Calculated properties

1. monoclinic ZrO2 (P21/c), In on Zr's site, charge 0, spin 1/2, about C1 symmetry, nucleus: Zr with 7 O at 2.09 to 2.20 Å, 2.09 Å from the atom with the most spin: DD-PBE0 on HSE06 geometries (remark: a lower, rearranged state exists; the isotropic part lacks core polarization) ⁹¹Zr anisotropic hyperfine coupling constant b (A∥ = a + 2b) -0.57 MHz